First-principles data

crystal & system & theory & remark & result \\
\hline
surface reaction Rh(acac)2(ads) → Rh(CH$_3$C(O)CHC(CH$_2$)O)(acac)(ads) + H(ads) on Rh(111) & acac: acetylacetonate & rev-vdW-DF2 & this method missed its lab check & activation barrier from the adsorbed reactant 0.42 eV \\
CH$_3$C(CH)CH* dissociation to CH$_2$C(CH)CH* + H* over the hexagonal MoSi$_2$(10-11) surface with Si termination & - & rev-vdW-DF2 & this method missed its lab check & activation barrier from the adsorbed reactant 1.06 eV \\
reaction Ru(tmm)* → Ru(CH2C(CH)CH2)* + H* on Al-terminated RuAl(100) precovered with 1.9 tmm per nm² & 1.07 nm² cell, tmm: trimethylenemethane & r2SCAN+rVV10//rev-vdW-DF2 & the same calculation in rev-vdW-DF2 missed its lab check on clean surfaces' barriers; the barrier may be too low, as DFT didn't follow the whole path & activation barrier from the adsorbed reactant 1.82 eV; energy of the transition state less that on the clean surface, both relative to the gas -0.07 eV \\
the reaction cyclo[C(CC)CCHCHCH]* → CCHCHCHCCC* on Al/Ni-terminated NiAl(110) & - & rev-vdW-DF2 & this method missed its lab check & activation barrier from the adsorbed reactant 1.49 eV \\
splitting of CHNC(CH$_3$)NC* into co-products CH$_3$CNCH* and CN* on the (111) face of iridium & - & r2SCAN+rVV10//rev-vdW-DF2 & the same calculation in rev-vdW-DF2 missed its lab check & activation barrier from the adsorbed reactant 1.68 eV \\
TiNI2(a) → TiI2(a) + N(a) step on the TiN(100) slab with a terminating layer of N and Ti atoms & - & rev-vdW-DF2 & this method missed its lab check; a much lower path may exist & activation barrier from the adsorbed reactant 3.45 eV \\
elementary step Al(CH$_2$CHCH$_2$)Cl* → AlCl* + CH$_2$CHCH$_2$* on RhAl(110) with mixed Al/Rh termination & - & RPBE//rev-vdW-DF2 & - & activation barrier from the adsorbed reactant 0.36 eV \\
BH$_2$OH* dissociation to BHOH* + H* at the (321) surface of molybdenum & - & r2SCAN+rVV10//rev-vdW-DF2 & the same calculation in rev-vdW-DF2 missed its lab check & activation barrier from the adsorbed reactant 0.20 eV; energy of the transition state relative to the gas-phase reactant -2.16 eV \\
reaction Ru(C2H5)Cp(CO)2* → Ru(cyclo[CCHCHCHCH])(C2H5)(CO)2* + H* on Ru(0001) precovered with 3.1 C2H5 per nm² & 1.59 nm² of surface per periodic cell & rev-vdW-DF2 & this method missed its lab check on clean surfaces' barriers & activation barrier from the adsorbed reactant 0.57 eV; energy of the transition state relative to the gas-phase reactant -2.16 eV; energy of the transition state less that on the clean surface, both relative to the gas 0.46 eV \\
the reaction CH3CHCH2* → CH3CHCH* + H* on Si-terminated NbSi2(10-12) & - & optB88-vdW//rev-vdW-DF2 & the same calculation in rev-vdW-DF2 missed its lab check & activation barrier from the adsorbed reactant 0.85 eV; energy of the transition state relative to the gas-phase reactant -0.19 eV \\
reaction Al(C2H5)2(Cp)* → Al(C2H5)(Cp)* + C2H5* on Al/Ir-terminated IrAl(110) & - & rev-vdW-DF2 & this method missed its lab check & activation barrier from the adsorbed reactant 0.49 eV; energy of the transition state relative to the gas-phase reactant -2.81 eV \\
surface reaction AlH$_3$Cl* → AlH$_3$* + Cl* on the Al-terminated γ-TiAl(110) surface & - & rev-vdW-DF2 & this method missed its lab check; a bond is so stretched that an adsorbate may be little more than its pieces; the saddle has no imaginary mode on a rigid slab & activation barrier from the adsorbed reactant 0.84 eV \\
*Ta(CH$_3$)$_2$Cl$_2$ → *Ta(CH$_3$)Cl$_2$ + *CH$_3$ on the Al-terminated (110) facet of Al$_3$Ta & - & r2SCAN+rVV10//rev-vdW-DF2 & the same calculation in rev-vdW-DF2 missed its lab check & activation barrier from the adsorbed reactant 0.66 eV \\
*COH → *CO + *H on the Al/Sc-terminated Al$_3$Sc(111) facet & - & rev-vdW-DF2 & this method missed its lab check & activation barrier from the adsorbed reactant 0.55 eV \\
SiICH$_3$* → CH$_3$* + SiI* step on the Si-terminated PtSi(011) surface, indexed with b < a < c & - & optB88-vdW//rev-vdW-DF2 & the same calculation in rev-vdW-DF2 missed its lab check & activation barrier from the adsorbed reactant 1.19 eV \\
*PF$_2$ → *PF + *F on the Ni/Si-terminated NiSi(111) facet & - & r2SCAN+rVV10//rev-vdW-DF2 & the same calculation in rev-vdW-DF2 missed its lab check; the surface itself rearranges & activation barrier from the adsorbed reactant 0.38 eV \\
Co–ligand bond scission in Co(CH$_3$N(CH$_2$)CH$_2$CH$_2$N(CH$_3$)CH$_3$)Cl$_2$* giving CoCl$_2$* + CH$_3$N(CH$_2$)CH$_2$CH$_2$N(CH$_3$)CH$_3$* over Si-terminated CoSi$_2$(111) & - & r2SCAN+rVV10//rev-vdW-DF2 & the same calculation in rev-vdW-DF2 missed its lab check; the saddle has no imaginary mode on a rigid slab; the saddle is mainly another motion than the bond's breaking; the top lies below the separated reactants or products & activation barrier from the adsorbed reactant -0.01 eV \\
reaction Ta(NH2)Cp(CO)* → Ta(NH2)(Cp)* + CO* on N-terminated ε-TaN(10-11) & - & RPBE//rev-vdW-DF2 & - & activation barrier from the adsorbed reactant 1.59 eV \\
*CH$_3$C(CH)N → *CH$_3$CCH + *N on the Co/Si-terminated CoSi(100) facet & - & optB88-vdW//rev-vdW-DF2 & the same calculation in rev-vdW-DF2 missed its lab check & activation barrier from the adsorbed reactant 1.51 eV \\
reaction Zr(N(CH3)2)2* → Zr(CH3NCH2)(N(CH3)2)* + H* on Si-terminated ZrSi2(021) (axes c < a < b) & - & optB88-vdW//rev-vdW-DF2 & the same calculation in rev-vdW-DF2 missed its lab check; the barrier may be too low, as DFT didn't follow the whole path & activation barrier from the adsorbed reactant 1.04 eV \\
cleavage of cyclo[C(CH$_2$CH$_3$)(SiH)CHCHCHCH]* into (EtCp)* and SiH* on the Ru/Si-terminated (110) facet of RuSi (structure type CsCl) & - & r2SCAN+rVV10//rev-vdW-DF2 & the same calculation in rev-vdW-DF2 missed its lab check & activation barrier from the adsorbed reactant 0.72 eV \\
the reaction Co(CO)3* → Co(CO)2* + CO* on Al/Co-terminated CoAl(110) & - & r2SCAN+rVV10//rev-vdW-DF2 & the same calculation in rev-vdW-DF2 missed its lab check; the energy of spin polarization is rev-vdW-DF2's; may be too high, as its change with spin is borrowed; an earlier saddle may be higher; the slab's lower magnetic state isn't used & activation barrier from the adsorbed reactant 0.37 eV \\
formation of NH$_2$* and C* from CNH$_2$* on the Si-terminated (021) facet of TiSi$_2$ in the C49 structure (axis convention a < c < b) & - & r2SCAN+rVV10//rev-vdW-DF2 & the same calculation in rev-vdW-DF2 missed its lab check & activation barrier from the adsorbed reactant 0.52 eV \\